{"formula": "amorphous In-Ga mixed oxide with a molar In-to-Ga ratio of 1:1", "case": "O atom (bonded to 3 In and 1 Ga; 3.26 Å from the defect) at interstitial H (charge -1; as H on metal; nearest metals Ga at 1.6 Å, In at 1.9 Å, Ga at 2.7 Å, In at 2.9 Å and Ga at 3.0 Å)", "xc": "LAK on r2SCAN geometries", "remark": "such values missed their lab check; a learned potential made the glass; usually not the lowest form at this charge; the sign means little, as η is near 1", "oxygen-17 quadrupolar coupling C_Q [MHz]": -2.45}